First-principles data

formula & theory & Fermi level's depth in the slab's own bands [eV] & log10 of the n-type contact resistivity [Ω cm²] & log10 of the p-type contact resistivity [Ω cm²] \\
\hline
Sc$_{3}$Si$_{5}$ contact to 3 × 10²⁰ cm⁻³ doped Si & our DFT code (r2SCAN) & 0.00 & -9.37 & -8.13 \\
type-A NiSi$_{2}$/Si interface with Cu first and a doping concentration of 3 × 10²⁰ cm⁻³ & our DFT code (r2SCAN) & 0.00 & -9.27 & -8.37 \\
type-A CoSi$_{2}$/Si interface with Ni first and a doping concentration of 3 × 10²⁰ cm⁻³ & VASP (PBE) & 0.00 & -9.10 & -8.89 \\